r2SCAN meta-GGA run on InSn4 (Cmmm) finished: number of electrons in occupied 5s states per In atom = 1.3, centre of gravity of the occupied In 5s states with respect to the Fermi energy = -4.85 eV, number of electrons in occupied 5p states per In atom = 1.8, centre of gravity of the occupied In 5p states with respect to the Fermi energy = -3.38 eV, number of electrons in occupied 5s states per Sn atom = 1.6, centre of gravity of the occupied Sn 5s states with respect to the Fermi energy = -6.85 eV
r2SCAN+rVV10 run on Nd2BiN (P4/nmm) finished: number of electrons in occupied 2p states per N atom = 4.0, centre of gravity of the occupied N 2p states with respect to the Fermi energy = -2.77 eV
r2SCAN meta-GGA run on PrPd2Ga (Pnma) finished: number of electrons in occupied 5d states per Pr atom = 2.1, centre of gravity of the occupied Pr 5d states with respect to the Fermi energy = -2.50 eV, number of electrons in occupied 4d states per Pd atom = 9.3, centre of gravity of the occupied Pd 4d states with respect to the Fermi energy = -3.20 eV, number of electrons in occupied 4s states per Ga atom = 1.2, centre of gravity of the occupied Ga 4s states with respect to the Fermi energy = -6.80 eV
r2SCAN meta-GGA run on Hf4GaC3 (P63/mmc) finished: number of electrons in occupied 5d states per Hf atom = 2.8, number of electrons in occupied 4s states per Ga atom = 1.2, centre of gravity of the occupied Ga 4s states with respect to the Fermi energy = -5.93 eV, number of electrons in occupied 4p states per Ga atom = 2.2, centre of gravity of the occupied Ga 4p states with respect to the Fermi energy = -2.16 eV, number of electrons in occupied 2p states per C atom = 3.3
r2SCAN meta-GGA run on La4CoBi (C2/c) finished: number of electrons in occupied 5d states per La atom = 2.3, centre of gravity of the occupied La 5d states with respect to the Fermi energy = -1.66 eV, number of electrons in occupied 4f states per La atom = 0.2, centre of gravity of the occupied La 4f states with respect to the Fermi energy = -1.44 eV, number of electrons in occupied 3d states per Co atom = 7.9, centre of gravity of the occupied Co 3d states with respect to the Fermi energy = -2.01 eV
r2SCAN meta-GGA run on BaCuScSeS2 (Cmcm) finished: number of electrons in occupied 5p states per Ba atom = 6.0, occupied Ba 5p band centre relative to the VBM = -13.22 eV, number of electrons in occupied 3d states per Cu atom = 9.7, occupied Cu 3d band centre relative to the VBM = -2.17 eV, number of electrons in occupied 3d states per Sc atom = 1.7, number of electrons in occupied 4p states per Se atom = 5.0
r2SCAN meta-GGA run on BaRhIn (P21/c) finished: number of electrons in occupied 5p states per In atom = 2.2, centre of gravity of the occupied In 5p states with respect to the Fermi energy = -1.91 eV
r2SCAN+rVV10 run on LaInGeS4 (P21) finished: number of electrons in occupied 5d states per La atom = 1.7, number of electrons in occupied 4f states per La atom = 0.2, occupied La 4f band centre relative to the VBM = -1.91 eV, number of electrons in occupied 5s states per In atom = 1.9, occupied In 5s band centre relative to the VBM = -2.52 eV, number of electrons in occupied 5p states per In atom = 0.9
r2SCAN meta-GGA run on YSc2RhAl3Si2 (Amm2) finished: number of electrons in occupied 4d states per Y atom = 2.3, centre of gravity of the occupied Y 4d states with respect to the Fermi energy = -2.85 eV, number of electrons in occupied 3d states per Sc atom = 1.8, centre of gravity of the occupied Sc 3d states with respect to the Fermi energy = -2.27 eV, number of electrons in occupied 4d states per Rh atom = 8.4, centre of gravity of the occupied Rh 4d states with respect to the Fermi energy = -3.13 eV
r2SCAN meta-GGA run on LiMoO2(PO4) (Pbcn) finished: number of electrons in occupied 4d states per Mo atom = 3.4, occupied Mo 4d band centre relative to the VBM = -4.39 eV, number of electrons in occupied 3p states per P atom = 1.0, occupied P 3p band centre relative to the VBM = -5.28 eV, number of electrons in occupied 2p states per O atom = 4.9, occupied O 2p band centre relative to the VBM = -2.83 eV
r2SCAN+U+rVV10 run on Sr2CuO2IBr (I4mm) finished: number of electrons in occupied 3d states per Cu atom = 9.3, occupied Cu 3d band centre relative to the VBM = -3.60 eV, number of electrons in occupied 2p states per O atom = 5.3, occupied O 2p band centre relative to the VBM = -2.08 eV, number of electrons in occupied 5p states per I atom = 5.7, occupied I 5p band centre relative to the VBM = -1.30 eV
r2SCAN meta-GGA run on CsYHgF6 (Imma) finished: number of electrons in occupied 2p states per F atom = 5.7, occupied F 2p band centre relative to the VBM = -2.51 eV
r2SCAN+rVV10 run on (O2)ZrF5 (Cmmm) finished: number of electrons in occupied 4d states per Zr atom = 1.4, occupied Zr 4d band centre relative to the VBM = -2.98 eV, number of electrons in occupied 2p states per O atom = 3.4, occupied O 2p band centre relative to the VBM = -6.87 eV, number of electrons in occupied 2p states per F atom = 5.5, occupied F 2p band centre relative to the VBM = -1.63 eV
r2SCAN meta-GGA run on Y2Ga2Al (P4/mbm) finished: number of electrons in occupied 4d states per Y atom = 2.0, centre of gravity of the occupied Y 4d states with respect to the Fermi energy = -1.89 eV, number of electrons in occupied 4s states per Ga atom = 1.1, centre of gravity of the occupied Ga 4s states with respect to the Fermi energy = -6.51 eV, number of electrons in occupied 4p states per Ga atom = 2.3, centre of gravity of the occupied Ga 4p states with respect to the Fermi energy = -2.30 eV
r2SCAN meta-GGA run on VNi7 (Fm-3m) finished: number of electrons in occupied 3d states per V atom = 3.9, centre of gravity of the occupied V 3d states with respect to the Fermi energy = -2.86 eV, number of electrons in occupied 3d states per Ni atom = 8.8, centre of gravity of the occupied Ni 3d states with respect to the Fermi energy = -2.33 eV
r2SCAN meta-GGA run on TiPo (P63/mmc) finished: number of electrons in occupied 3d states per Ti atom = 2.9, centre of gravity of the occupied Ti 3d states with respect to the Fermi energy = -1.22 eV, number of electrons in occupied 6p states per Po atom = 4.6, centre of gravity of the occupied Po 6p states with respect to the Fermi energy = -3.57 eV
r2SCAN meta-GGA run on La8CoRu2 (C2/m) finished: number of electrons in occupied 4d states per Ru atom = 7.4, centre of gravity of the occupied Ru 4d states with respect to the Fermi energy = -2.21 eV
r2SCAN meta-GGA run on MnNi6In (P4/mmm) finished: number of electrons in occupied 3d states per Mn atom = 5.7, centre of gravity of the occupied Mn 3d states with respect to the Fermi energy = -2.57 eV, number of electrons in occupied 3d states per Ni atom = 8.8, centre of gravity of the occupied Ni 3d states with respect to the Fermi energy = -1.95 eV, number of electrons in occupied 5s states per In atom = 1.3, centre of gravity of the occupied In 5s states with respect to the Fermi energy = -6.79 eV
r2SCAN+rVV10 run on K4PdAs2S8 (P-1) finished: number of electrons in occupied 4p states per As atom = 2.7, number of electrons in occupied 3p states per S atom = 4.7, occupied S 3p band centre relative to the VBM = -2.08 eV
r2SCAN meta-GGA run on IrCuIn4 (P4/mmm) finished: number of electrons in occupied 5d states per Ir atom = 8.2, centre of gravity of the occupied Ir 5d states with respect to the Fermi energy = -2.34 eV, number of electrons in occupied 3d states per Cu atom = 9.7, centre of gravity of the occupied Cu 3d states with respect to the Fermi energy = -3.43 eV, number of electrons in occupied 5s states per In atom = 1.1, centre of gravity of the occupied In 5s states with respect to the Fermi energy = -5.77 eV
r2SCAN meta-GGA run on Cr2(CN2)3 (R-3c) finished: number of electrons in occupied 3d states per Cr atom = 4.3, occupied Cr 3d band centre relative to the VBM = -2.43 eV, number of electrons in occupied 2p states per C atom = 1.9, occupied C 2p band centre relative to the VBM = -5.72 eV, number of electrons in occupied 2p states per N atom = 3.9, occupied N 2p band centre relative to the VBM = -4.62 eV
r2SCAN+rVV10 run on C13H14N2O4S2 (P21) finished: number of electrons in occupied 2p states per N atom = 4.3, occupied N 2p band centre relative to the VBM = -4.62 eV, number of electrons in occupied 3p states per S atom = 1.5, occupied S 3p band centre relative to the VBM = -6.94 eV
r2SCAN+rVV10 run on C2H7NS (Cc) finished: number of electrons in occupied 3p states per S atom = 4.6, occupied S 3p band centre relative to the VBM = -1.25 eV
r2SCAN meta-GGA run on ZrV2Ni4As4 (Pm) finished: number of electrons in occupied 4d states per Zr atom = 3.2, centre of gravity of the occupied Zr 4d states with respect to the Fermi energy = -3.15 eV, number of electrons in occupied 3d states per V atom = 4.0, centre of gravity of the occupied V 3d states with respect to the Fermi energy = -1.88 eV, number of electrons in occupied 3d states per Ni atom = 8.9, centre of gravity of the occupied Ni 3d states with respect to the Fermi energy = -2.35 eV
r2SCAN meta-GGA run on Rh2GaAl (P4/mmm) finished: number of electrons in occupied 3p states per Al atom = 2.0, centre of gravity of the occupied Al 3p states with respect to the Fermi energy = -4.94 eV
r2SCAN meta-GGA run on Sc3IrAl3Ge2 (P-62m) finished: number of electrons in occupied 4s states per Ge atom = 1.3, centre of gravity of the occupied Ge 4s states with respect to the Fermi energy = -9.55 eV, number of electrons in occupied 4p states per Ge atom = 3.3, centre of gravity of the occupied Ge 4p states with respect to the Fermi energy = -3.48 eV
r2SCAN meta-GGA run on CaMn6AlGe5 (Cm) finished: number of electrons in occupied 3d states per Mn atom = 5.7, centre of gravity of the occupied Mn 3d states with respect to the Fermi energy = -2.69 eV, number of electrons in occupied 3p states per Al atom = 2.3, centre of gravity of the occupied Al 3p states with respect to the Fermi energy = -3.03 eV, number of electrons in occupied 4s states per Ge atom = 1.5, centre of gravity of the occupied Ge 4s states with respect to the Fermi energy = -8.90 eV
r2SCAN meta-GGA run on ScMgRhPd (F-43m) finished: number of electrons in occupied 3d states per Sc atom = 1.8, centre of gravity of the occupied Sc 3d states with respect to the Fermi energy = -2.77 eV, number of electrons in occupied 4d states per Rh atom = 8.7, centre of gravity of the occupied Rh 4d states with respect to the Fermi energy = -2.58 eV, number of electrons in occupied 4d states per Pd atom = 9.4, centre of gravity of the occupied Pd 4d states with respect to the Fermi energy = -3.84 eV
r2SCAN meta-GGA run on Mg3Ga4 (Immm) finished: number of electrons in occupied 4s states per Ga atom = 1.4, centre of gravity of the occupied Ga 4s states with respect to the Fermi energy = -5.84 eV, number of electrons in occupied 4p states per Ga atom = 2.5, centre of gravity of the occupied Ga 4p states with respect to the Fermi energy = -3.38 eV
r2SCAN meta-GGA run on Hf2Rh3In2 (R-3m) finished: number of electrons in occupied 5d states per Hf atom = 2.8, centre of gravity of the occupied Hf 5d states with respect to the Fermi energy = -3.14 eV, number of electrons in occupied 4d states per Rh atom = 8.3, centre of gravity of the occupied Rh 4d states with respect to the Fermi energy = -3.08 eV, number of electrons in occupied 5s states per In atom = 1.1, centre of gravity of the occupied In 5s states with respect to the Fermi energy = -6.44 eV
r2SCAN+rVV10 run on C11H20N2O4 (P-1) finished: number of electrons in occupied 2p states per C atom = 2.7, occupied C 2p band centre relative to the VBM = -5.84 eV, number of electrons in occupied 1s states per H atom = 0.7, occupied H 1s band centre relative to the VBM = -5.57 eV, number of electrons in occupied 2p states per O atom = 4.4, occupied O 2p band centre relative to the VBM = -4.48 eV
r2SCAN meta-GGA run on NbMo3Fe8 (P3m1) finished: number of electrons in occupied 4d states per Nb atom = 4.3, centre of gravity of the occupied Nb 4d states with respect to the Fermi energy = -2.36 eV, number of electrons in occupied 4d states per Mo atom = 5.4, centre of gravity of the occupied Mo 4d states with respect to the Fermi energy = -2.27 eV, number of electrons in occupied 3d states per Fe atom = 6.7, centre of gravity of the occupied Fe 3d states with respect to the Fermi energy = -2.72 eV